First-principles data

hybrid DFT (HSE06) predicts that H_i close to the Si(001)–Si2N2O boundary (1.3 Å into the Si from interface 2, bonded to 2 Si at charge +1, bonded to 1 Si at charge -1) (remark: one site in one model) has a total spin moment in charge state +1 of 0.00 μB, a nearest-neighbour distance of the H atom (H–Si), q = +1 of 1.584 Å and an IAO atomic charge of H for the defect in charge state +1 of -0.16 e.
r²SCAN+rVV10 gives Ti(OMe)4 adsorbed on bare monoclinic ZrO2(-111) (coverage 0.75 per nm², intact) (remark: not checked against measurements; counts from the monomer, though the vapour can be largely dimers) an adsorption energy, negative when adsorption is favourable of -3.74 eV.
DFT (r2SCAN) gives an O atom (bonded to 2 In and 1 Zn; 3.25 Å from the defect) at interstitial H (charge -1; as a hydroxyl; nearest metals Zn at 2.4 Å, Zn at 2.4 Å, Ga at 2.8 Å, In at 2.9 Å and Ga at 3.0 Å) in amorphous In-Ga-Zn oxide (In:Ga:Zn = 2:1:1) (remark: not checked against measurements; a learned potential made the glass; it may ionize in a larger cell; metals trap two of the electrons, and in HSE06 such forms are almost never as stable as charge +1; without the cell's charged background, about 0.2 eV higher per unit of positive charge; with the core hole its sign may differ) an O 1s binding energy shift without final-state effects, relative to the O average in the defect-free film of -0.38 eV and a defect-induced initial-state shift in the O 1s binding energy of the same atom of -0.27 eV.
RPBE//rev-vdW-DF2 gives the reaction AlH2I* → AlH2* + I* on Al-terminated D023-ZrAl3(110) a forward activation barrier from the adsorbed reactant of 0.18 eV and an E_TS relative to the gas-phase reactant of -1.59 eV.
HSE06-D3(BJ)//r²SCAN+rVV10 with a CCSD(T) cluster correction gives the etch step (*O)SiF3 + CH3F(g) → *OCH3 + SiF4(g) (CH3F breaking the last Si-O back bond; once the site has reacted with 1 HF) on α-quartz SiO2(0001) with 9.7 F per nm² (1.44 nm² cell) (remark: r2SCAN+rVV10 missed its lab check on barriers; a barrierless path may exist; a higher saddle may lie on the way; other bonds change too; the saddle covers only a later part of the step) an energy barrier from the adsorbed reactants to the transition state of 3.44 eV, an E_TS (relative to separated reactants) of 3.22 eV and an overall activation energy (maximum energy rise from any state to any later state, desorption included) of 3.44 eV.
HSE06-D3(BJ)//r²SCAN+rVV10 gives the reaction O-H* + InMe3 → O-InMe2* + CH4 (first ligand exchange) on hydroxyl-terminated hexagonal La2O3(0001) with a surface OH density of 10.0 nm⁻² (1.20 nm² cell) (remark: r2SCAN+rVV10 missed its lab check on barriers; other bonds change too) a ΔE‡_rev (adsorbed products) of 1.29 eV.
hybrid DFT (HSE06) predicts that aluminum-site rhodium (RhAl) in GaAl3P4 in P-43m (an ordered alloy) has a zero-phonon energy for hole capture at a centre of charge -1 of 1.23 eV, a lattice reorganization energy λ (h⁺ capture, initial q = -1) of 0.21 eV, a mean phonon energy ħω for hole capture at q = -1 of 34 meV, a HR factor S, lower limit (h⁺ capture, charge state -1) of 6.2, a classical barrier for nonradiative hole capture in charge state -1 of 1.22 eV and a free-to-bound emission peak (radiative hole capture, initial q = -1) of 1.02 eV.
DD-PBE0 on HSE06 geometries gives aluminum-site ruthenium (RuAl) in AlN (charge -2, spin 3/2, about C3v symmetry, nucleus: Al with 4 N at 1.81 to 1.92 Å, 3.1 Å from the atom with the most spin, mean of 6 alike) a ²⁷Al nuclear quadrupole coupling constant (NQCC) of -7.25 MHz and a site spin magnetisation (Voronoi-cell integration) of 0.023 electrons.
BEEF-vdW on rescaled rev-vdW-DF2 geometries gives inward diffusive transport of H at the mixed Ni–Si termination of NiSi(010) (axes b < a < c, the most weakly bound atom of an adsorbed layer of 10.4 H atoms/nm² (6 per cell), with the others left on the surface, from its most stable site up to 2.15 Å deep to that 2.15 to 4.3 Å deep) (remark: not checked against measurements; not the effective barrier, as the route passes a lower minimum that would trap the atom) an E_TS − E_IS without zero-point energy of 0.29 eV.
DFT (r2SCAN) predicts that the palladium interstitial (Pd_i) in c-BAs (in the lowest form on its migration path) (remark: not checked against measurements) has a lowest principal value of the force dipole tensor at defect charge q = 0 (positive when it dilates the crystal) of 13.7 eV, an intermediate eigenvalue of the elastic dipole tensor in charge state 0 (positive for lattice expansion) of 18.8 eV and a largest principal value of the elastic dipole tensor in charge state 0 (positive for lattice expansion) of 18.8 eV.
ωB97M-V//ωB97X-D3(BJ) predicts that the gas-phase oxidative addition Rh(Me-amd)(CO)2 + CH4 → RhH(Me-amd)(CH3)(CO)2 (Me-amd: N,N'-dimethylacetamidinate) (remark: this method missed its lab check on transition metals' reaction enthalpies) has a molar reaction enthalpy Δ_rH at T = 298 K of 99.9 kJ mol⁻¹, a Gibbs free energy of the products relative to the reactants at 100 °C and 1 bar of 150.1 kJ mol⁻¹, a Gibbs free energy of the products relative to the reactants at 200 °C and 1 bar of 164.0 kJ mol⁻¹, a Gibbs free energy of the products relative to the reactants at 300 °C and 1 bar of 177.6 kJ mol⁻¹ and a Gibbs free energy of the products relative to the reactants at 400 °C and 1 bar of 191.1 kJ mol⁻¹.
RPBE//r²SCAN+rVV10 gives the reaction Ga(CH3)2* + H* → GaCH3* + CH4(g) (elimination from an adsorbed fragment; the group's CH3 leaves with the other site's H) at neighbouring atoms of two dimers in one row (Ge-Ga(CH3)2 and Ge-H) on otherwise hydrogen-covered, 2×1-reconstructed (001) surface of silicon (2.36 nm² cell) (remark: not checked against measurements) a reaction energy ΔE with the products at infinite separation of -0.18 eV, an energy change to the adsorbed products, before desorption of -0.11 eV and a ΔE for desorption of the volatile product of -0.06 eV.
DD-r²SCAN gives Al on Si's site next to interstitial Cr in diamond cubic Si in Fd-3m (in its lowest form at each charge) a lowest diagonal component of the elastic dipole tensor in its principal axes, for charge state +1 and a Fermi level at the valence band edge (positive if it swells the crystal) of 4.3 eV, a middle eigenvalue of the elastic dipole tensor, charge state +1, E_F at the valence band maximum (positive for lattice expansion) of 7.3 eV and a highest elastic dipole principal value for the defect with charge +1, Fermi level at the top of the valence band (expansion positive) of 10.6 eV.
r²SCAN+rVV10 predicts that CF4 on the clean Ti-terminated TiN(111) surface (coverage 1.08 per nm², intact) (remark: the slab's magnetism is unchecked; the slab's magnetism is probably much exaggerated) has an adsorption-induced deformation energy of the surface of 0.00 eV, an adsorbate deformation energy of 0.00 eV, an interaction energy between the deformed adsorbate and the deformed surface of -0.16 eV, an E_c^nl contribution to E_ads of -0.13 eV, a ΔZPE_ads of 0.00 eV and a highest harmonic ν̃ of the adsorbate of 1244 cm⁻¹.
HSE06 on r²SCAN geometries gives an O atom (neighbours In at 2.04 Å (which has 5 O), In at 2.12 Å (5 O), In at 2.27 Å (6 O), Zn at 2.35 Å (5 O); 2.58 Å from the defect) at an O vacancy (charge +2; the missing O was bonded to 3 In and 1 Zn; nearest metals Zn at 2.1 Å, In at 2.4 Å, In at 2.5 Å, In at 2.6 Å and In at 3.1 Å) in amorphous In-Zn-O with In:Zn = 5:1 (remark: such values missed their lab check; a learned potential made the glass) a C_Q(¹⁷O) of -4.01 MHz and a quadrupolar asymmetry parameter η_Q of 0.66.
DFT-LDA predicts that m-Hf0.5Zr0.5O2 (space group P21/c) with substitutional Y at 6.25% of cation sites and H at 3.12% of anion sites (stress-free, one quasi-random Hf15Zr15Y2O62H2 cell) has an ε_r^S (static, mean) of 17.9, a minimum principal value of the static relative permittivity tensor at fixed strain of 14.9, a second-largest principal static permittivity at constant strain of 18.7 and a largest principal low-frequency dielectric constant, clamped (fixed strain) of 20.1.